DFT results

r²SCAN+rVV10 gives C9H14N2O7 [P21] a formation energy of -0.53 eV atom⁻¹.
DFT-r2SCAN gives La6CoGe2S14 [P3] a m_h (∥ ab) of 3.5 m₀ and a hole effective mass along the c axis of 4.2 m₀.
DFT-r2SCAN predicts that Sc3Au2Ga3 [Cmcm] has a Ga–Ga nearest-neighbor distance of 2.50 Å, a first-neighbor distance r(Au–Ga) of 2.53 Å and a first-neighbor distance r(Sc–Ga) of 2.87 Å.
DFT-r2SCAN predicts that BaPd4Si2 [P42/mnm] has a formation energy of -0.60 eV atom⁻¹.
DFT-HSE06 predicts that SrPmAgS3 [P21/m] (remark: 4f levels left out) has a computed E_g^dir of 1.92 eV.
DFT-r2SCAN predicts that ScHf6Zr [Amm2] has a position of the reflectivity dip of 630 nm and a reflectance at the local minimum of the reflection spectrum of 52 %.
DFT-r2SCAN predicts that Ag6AuBi [P-6m2] has a reflectivity (450 nm) of 69 %, a reflectivity (550 nm) of 65 %, a reflectivity (633 nm) of 77 % and a reflectivity (650 nm) of 77 %.
DFT-HSE06 gives La2Pd3Sn4Ge [P-4m2] a computed band gap E_g of 0.00 eV.
r²SCAN+rVV10 predicts that C6H8Cl2N4O8 [P21/c] has a Bader volume averaged over C sites of 10.2 Å³, a Bader volume averaged over H sites of 3.5 Å³, a Bader volume averaged over O sites of 15.9 Å³, a Bader volume averaged over N sites of 11.7 Å³ and a Bader volume averaged over Cl sites of 5.4 Å³.
DFT-r2SCAN predicts that Sr2Cu4BiSb3 [P-4m2] has a Bi quadrupolar coupling magnitude of 651 MHz and a maximum bismuth nuclear quadrupole resonance (NQR) frequency of 108 MHz.
DFT-r2SCAN gives Sr2Ir3PdSb4 [P-4m2] a DOS at E_F with SOC of 0.47 per eV per atom.
r²SCAN+rVV10 gives C5H8BrIN2OS [P-1] a bulk modulus of 13 GPa.
DFT-r2SCAN predicts that CaLaMg2Ge2 [P-3m1] has a real part of the dielectric constant at a wavelength of 633 nm of 7.8 and an imaginary part of the dielectric constant at a wavelength of 633 nm of 16.
DFT-r2SCAN predicts that Mn2RhPt9 [P4/mmm] has a manganese 3d occupation number per atom of 5.5, a band center ε_3d − E_F of occupied Mn states of -2.97 eV, a rhodium 4d occupation number per atom of 8.2, a band center ε_4d − E_F of occupied Rh states of -2.72 eV, a platinum 5d occupation number per atom of 9.0 and a band center ε_5d − E_F of occupied Pt states of -3.53 eV.
DFT-HSE06 predicts that Cr5Al [Cmmm] has a computed E_g^dir of 0.29 eV.
r²SCAN+U shifted to the HSE06 gap gives Mg30MnVO32 [P4/mmm] a threshold energy for direct absorption of 1 per micrometer of 4.20 eV, a computed onset–gap separation (E_onset − E_gap) of 0.97 eV, a threshold energy for direct absorption of 10 per micrometer of 6.72 eV, a direct-transition absorption coefficient α(589 nm) of 0.00 per μm and an ideal solar cell efficiency for a 0.5 μm thick absorber with direct absorption only of 0.0 %.
DFT-r2SCAN gives Ni6Cu5Ga [Immm] a Bader partial charge averaged over Ni sites of -0.09 e, a Bader partial charge averaged over Cu sites of 0.02 e and a Bader partial charge averaged over Ga sites of 0.41 e.
DFT-r2SCAN gives FeCu3Al6 [P3m1] (remark: metallic, and in good metals electrons carry most of the heat) a K/μ of 1.39, a v_l of 6.92 km/s, a v_t of 4.19 km/s, a mean acoustic wave velocity of 4.63 km/s, a Debye temperature θ_D of 568 K and a lower limit of lattice thermal conductivity of 1.4 W/(m K).
r²SCAN+U+rVV10 predicts that NiPt2F11 [Ibam] has a density ρ of 5.99 g/cc.
DFT-r2SCAN predicts that YbAgSb [Pnma] has a formation energy of -0.77 eV atom⁻¹.
r²SCAN+U gives Li5MoO5 [C2/m] a first-neighbor distance r(Li–O) of 1.89 Å and a first-neighbor distance r(Mo–O) of 1.90 Å.
DFT-r2SCAN gives Sr2CuP2 [C2/m] a reflectivity (450 nm) of 36 %, a reflectivity (550 nm) of 37 %, a reflectivity (633 nm) of 36 % and a reflectivity (650 nm) of 37 %.
DFT-r2SCAN predicts that Y2Ag5Zn12 [R-3m] has a width of the hyperbolic region of 0.00 eV and a mean imaginary part of the interband dielectric function from 800 to 2500 nm of 61.
DFT-r2SCAN gives Ba2AlNpS6 [Fm-3m] a total magnetic moment per atom of 0.20 μB/atom.